DFT results

## barium lanthanum scandium oxide (BaLaScO4) (I4mm, no. 107)
r2SCAN shifted to the HSE06 gap results
refractive index at long wavelengths: 2.03
electronic permittivity: 4.13
refractive index at 589 nm: 2.07
birefringence at long wavelengths: 0.051
birefringence at 589 nm: 0.053
Abbe number: 36

## intermetallic K4BeBi2 (R-3m, no. 166)
r2SCAN+rVV10 shifted to the HSE06 gap results
refractive index at 589 nm (across c): 2.64
refractive index at 589 nm (along c): 3.80

## intermetallic YPtSn3 (Cmmm, no. 65)
r2SCAN results
electrons per atom (filled shells, Sn 5p): 2.7
band centre from the Fermi level (filled shells, Sn 5p): -3.66 eV

## lithium thallium europium chloride (LiTl2EuCl6) (P21/c, no. 14)
r2SCAN+rVV10 results
field gradient Vzz (Li): -0.008 ×10²¹ V/m²
field gradient's asymmetry (Li): 0.56
quadrupole coupling size (Li): 0.0081 MHz
highest NQR line (Li): 0.0043 MHz
field gradient Vzz (Tl): -3.81 ×10²¹ V/m²
field gradient's asymmetry (Tl): 0.81